Simulation summary

1. a Si dangling bond (backed by two N and one O) near the interface of Si4O5N2 on Si(001), 4.1 Å into the amorphous Si4O5N2 from interface 1, total charge 0, reaction: Si-H + H′2 → Si-H′ + HH′: HISS (remark: one path at one site in one model; not checked against measurements) forward activation energy 2.05 eV, ETS − EFS 3.16 eV, ΔE = E_final − E_initial -1.11 eV
2. a Si dangling bond (backed by two Si and one Ge) near the interface of HfO2/SiO2 on Si0.75Ge0.25(001) strained to Si, 0.4 Å into the Si0.75Ge0.25 from interface 1, the upper (001) face of Si0.75Ge0.25 against SiO2, total charge 0, reaction: Si-H → H in one of that atom's back bonds: HISS (remark: one path at one site in one model; the same calculation in HSE06 missed its lab check) forward activation energy 1.86 eV, ETS − EFS 0.34 eV, ΔE = E_final − E_initial 1.52 eV
3. V_O near the a-Al2O3/a-In3GaZn2O8 interface, 0.4 Å into the amorphous In3GaZn2O8 from interface 1, total charge 0, reaction: the O vacancy + H2 → 2 H on its cations: r²SCAN+rVV10 (remark: one path at one site in one model; not checked against measurements) forward activation energy 0.73 eV, ETS − EFS 1.26 eV, ΔE = E_final − E_initial -0.53 eV
4. threefold-coordinated Si with a dangling bond and three Si neighbours near the interface of SiO2 with Si0.75Ge0.25(001) pseudomorphically strained to Si, 0.8 Å into the Si0.75Ge0.25 from interface 2, total charge 0, reaction: Si-H + HF → Si-F + H2: DFT-r2SCAN (remark: one path at one site in one model; not checked against measurements) forward activation energy 1.42 eV, ETS − EFS 1.77 eV, ΔE = E_final − E_initial -0.35 eV